compound & symmetry & case & method & remark & ΔE$_{sub}$ [eV] \\
\hline
KCuSe & P63/mmc & As substituting for Se, 1 in 8 & DFT-r2SCAN & - & 1.37 \\
ZnInAsSe & R3m & Zn-site Ga (Ga$_{\mathrm{Zn}}$), substitution level 1/7 & DFT-r2SCAN & - & 1.23 \\
Mg2Ir5GaB2 & P4/mbm & Co substituting for Ir (4-fold site), 1 in 20 & DFT-HSE06 & doubtful: it includes the strain energy of another functional's geometry & 1.02 \\
Pd$_5$In & R32 & Pd-site Au (Au$_{\mathrm{Pd}}$) (next to 2 In and 10 Pd), substitution level 1/20 & DFT-HSE06 & doubtful: it includes the strain energy of another functional's geometry & -0.01 \\
BaCaZnSb$_2$ & Cmc2$_1$ & Sb-site Te (Te$_{\mathrm{Sb}}$) (8-fold site), substitution level 1/12 & vdW-DF2 & doubtful: it includes the strain energy of another functional's geometry & -0.60 \\
SnGe$_6$Si$_9$ & Pm & Si-site Pb (Pb$_{\mathrm{Si}}$) (site 1 of 9), substitution level 1/18 & DFT-HSE06 & doubtful: it includes the strain energy of another functional's geometry & 1.03 \\
Ta2WSe4Te2 & P3m1 & P substituting for Te (site 1 of 2), 1 in 8 & PET-OMAD-S (machine-learned potential) & doubtful: it includes the strain energy of another functional's geometry & 0.31 \\
SnS$_2$ & C2/m & S-site Te (Te$_{\mathrm{S}}$), substitution level 1/24 & rVV10 & - & 0.64 \\
CrSnO$_2$ & P6$_3$/mmc & Cr-site Al (Al$_{\mathrm{Cr}}$), substitution level 1/8 & DFT-r2SCAN & - & -1.84 \\
rhombohedral BiAlO$_3$ & R3c & Bi-site Li (Li$_{\mathrm{Bi}}$), substitution level 1/8 & DFT-r2SCAN & - & 1.66 \\
Pt$_4$S$_3$Te$_5$ & P3m1 & Te-site Se (Se$_{\mathrm{Te}}$) (site 2 of 5), substitution level 1/20 & PET-OMat-S (machine-learned potential) & doubtful: it includes the strain energy of another functional's geometry & 0.03 \\
MgAg$_2$GeS$_4$ & I-4 & Ge-site Ga (Ga$_{\mathrm{Ge}}$), substitution level 1/5 & r2SCAN+rVV10 & - & -0.07 \\
Hf2ZrTiO8 & P-42m & Nb substituting for Ti, 1 in 4 & DFT-r2SCAN & - & 2.22 \\
In$_2$Al$_2$BAs$_5$ & R3m & In-site Ge (Ge$_{\mathrm{In}}$) (site 2 of 2), substitution level 1/8 & DFT-HSE06 & doubtful: it includes the strain energy of another functional's geometry & 1.02 \\
PbZnSe$_2$ & P6$_3$mc & Pb-site Ga (Ga$_{\mathrm{Pb}}$), substitution level 1/8 & DFT-HSE06 & doubtful: it includes the strain energy of another functional's geometry & 0.62 \\
Hf2PdZnGe2 & Pmc21 & Al substituting for Zn, 1 in 4 & r2SCAN+SOC & doubtful: it includes the strain energy of another functional's geometry & -0.31 \\
ScAs & P63/mmc & Ti substituting for Sc, 1 in 16 & DFT-r2SCAN & - & 1.26 \\
beta-InSe & P63/mmc & Te substituting for In, 1 in 16 & rev-vdW-DF2 & - & 2.18 \\
Bi$_3$Se$_4$ & R-3m & Se-site Br (Br$_{\mathrm{Se}}$) (6-fold site), substitution level 1/16 & r2SCAN+rVV10 & - & 0.30 \\
Cu2ZnSnS4 & I-42m & Se substituting for Cu, 1 in 10 & DFT-PBEsol & - & 2.24 \\
Al & I4/mmm & In on a lattice site (In$_{\mathrm{Al}}$), substitution level 1/36 & DFT-r2SCAN & - & 0.84 \\
rocksalt PbSe & - & Pb-site Ta (Ta$_{\mathrm{Pb}}$), substitution level 1/16 & vdW-DF-cx & doubtful: it includes the strain energy of another functional's geometry & 2.39 \\
Mg$_2$WRh$_3$ & P4/mmm & Rh-site Ru (Ru$_{\mathrm{Rh}}$) (next to 8 Mg and 4 Rh), substitution level 1/12 & PET-OMAD-S (machine-learned potential) & - & 1.51 \\
Ca$_4$Al$_3$Si & Pmm2 & Si-site As (As$_{\mathrm{Si}}$), substitution level 1/4 & r2SCAN+SOC & doubtful: it includes the strain energy of another functional's geometry & -1.40 \\
Ca$_3$GaO & Pm-3m & Ga-site In (In$_{\mathrm{Ga}}$), substitution level 1/8 & SevenNet-l3i5 (machine-learned potential) & - & -0.10 \\
CuAu-ordered CuInS$_2$ & P-4m2 & In-site Ir (Ir$_{\mathrm{In}}$), substitution level 1/8 & optB88-vdW & doubtful: it includes the strain energy of another functional's geometry & 2.73 \\
Sr$_4$Pd$_5$Zn$_3$ & P-6m2 & Zn-site In (In$_{\mathrm{Zn}}$) (site 2 of 2), substitution level 1/9 & DFT-r2SCAN & - & -0.12 \\
CaZn$_2$Sb$_2$ & Amm2 & Sb-site P (P$_{\mathrm{Sb}}$) (8-fold site), substitution level 1/12 & DFT-r2SCAN & - & -0.22 \\
TiCo$_2$Al$_5$ & I4/mmm & Co-site Ni (Ni$_{\mathrm{Co}}$), substitution level 1/8 & SevenNet-0 (machine-learned potential) & - & -0.16 \\
Hg$_3$ZnS$_2$Se$_2$ & Pmm2 & Se-site Br (Br$_{\mathrm{Se}}$), substitution level 1/8 & r2SCAN+D3(BJ) & doubtful & 0.00 \\
Ga$_2$S$_2$Te & I4$_1$md & Te-site Bi (Bi$_{\mathrm{Te}}$), substitution level 1/8 & MACE-MPA-0 (machine-learned potential) & - & 0.99 \\
G-phase MnAl$_{12}$ & - & Al-site Cd (Cd$_{\mathrm{Al}}$), substitution level 1/24 & DFT-HSE06 & - & 0.81 \\